compound & case & theory & remark & electronic adsorption energy ΔE_ads, exothermic negative [eV] \\
\hline
ZrCp(NMe2)3 adsorbed on α-cristobalite SiO2(101) with 4.9 F per nm² & undissociated, 0.61 molecules/nm² & ωB97M-V//r2SCAN+rVV10 & not checked against measurements; at best metastable, as a reacted form is lower in r2SCAN+rVV10 & -0.69 \\
MoO2Cl2 adsorbed on bare tetragonal SrTiO3(001) with TiO2 termination & undissociated, 0.83 molecules/nm² & ωB97M-V//r2SCAN+rVV10 & not checked against measurements; the real surface's reconstruction is left out; at best metastable, as a reacted form is lower in r2SCAN+rVV10 & -2.77 \\